Task: estimate the rMS-RPBEl result for rhombohedral Ga5N3As2 [No. 160] (remark: doubtful: it includes the strain energy of another functional's geometry).
Answer: heat of formation -0.01 eV per atom

Task: estimate the SevenNet-l3i5 (machine-learned potential) result for tetragonal intermetallic NiCu2Al [No. 123].
Answer: heat of formation -0.31 eV per atom

Task: estimate the DFT-PBEsol result for orthorhombic intermetallic NiCu3Al2 [No. 65].
Answer: heat of formation -0.28 eV per atom

Q: What does DFT (r2SCAN) give for orthorhombic Ga4PNSb2 [No. 38]?
A: The heat of formation is -0.05 eV per atom.

Task: estimate the DFT-PBEsol result for hexagonal intermetallic MgAu2Al [No. 194].
Answer: heat of formation -0.54 eV per atom

Task: estimate the DFT-PBEsol result for rhombohedral intermetallic Ca2Pd3Au [No. 166].
Answer: heat of formation -0.71 eV per atom

Task: estimate the r2SCAN+D3(BJ)+SOC result for InGa2BAs4 [R3m] (remark: doubtful: it includes the strain energy of another functional's geometry).
Answer: heat of formation -0.13 eV per atom

Q: What does DFT-PBEsol give for orthorhombic intermetallic Ta2PtPd [No. 65]?
A: The heat of formation is -0.50 eV per atom.

Q: What does hybrid DFT (HSE06) give for trigonal sodium gallium sulfide NaGaS2 [No. 164] (remark: doubtful: it includes the strain energy of another functional's geometry)?
A: The heat of formation is -0.92 eV per atom.

Q: What does revTPSS give for trigonal titanium tin oxide Ti2SnO6 [No. 162]?
A: The heat of formation is -2.55 eV per atom.

Task: estimate the DFT (r2SCAN) result for cubic Tl2SBr6 [No. 225].
Answer: heat of formation -0.57 eV per atom

Q: What does SG4 give for trigonal In6N3PAs2 [No. 157]?
A: The heat of formation is 0.17 eV per atom.

Task: estimate the r2SCAN+SOC result for MgHg2STe2 [P3m1] (remark: doubtful: it includes the strain energy of another functional's geometry).
Answer: heat of formation -0.58 eV per atom

Task: estimate the vdW-DF-C09 result for NbAu2 [Cmcm] (remark: doubtful: it includes the strain energy of another functional's geometry).
Answer: heat of formation -0.10 eV per atom

Q: What does hybrid DFT (HSE06) give for tetragonal titanium indium aluminum carbide Ti2InAlC [No. 123] (remark: doubtful: it includes the strain energy of another functional's geometry)?
A: The heat of formation is -0.37 eV per atom.

Q: What does DFT-PBEsol give for orthorhombic intermetallic LaAuZn2Sn [No. 44]?
A: The heat of formation is -0.53 eV per atom.